Simulation summary

compound; system; functional; remark; initial-state indium 1s core-electron binding energy minus its mean value in the film without defects [eV]; In 1s binding energy shift in the initial-state approximation, relative to the same atom without the defect [eV]
low-density amorphous InGaZnO4 (5.24 g/cm³); "In atom (bonded to 5 O; 3.44 Å from the defect) at interstitial H (charge -1; as H on metal; nearest metals Ga at 1.6 Å, Zn at 1.7 Å, In at 3.3 Å, Ga at 3.4 Å and In at 3.4 Å)"; r2SCAN; "not checked against measurements; a learned potential made the glass; usually not the lowest form at this charge; without the cell's charged background, about 0.2 eV higher per unit of positive charge; with the core hole its sign may differ"; 0.54; 0.04